Calculated properties

[HSE06 on r2SCAN geometries] low-density a-InGaZnO4 (ρ = 5.24 g/cm³), O atom (bonded to 1 In, 1 Ga and 2 Zn at 1.94 to 2.20 Å), quenched structure 7, no defects (remark: such values missed their lab check; a learned potential made the glass): nuclear quadrupole coupling constant C_Q of ¹⁷O = 2.93 MHz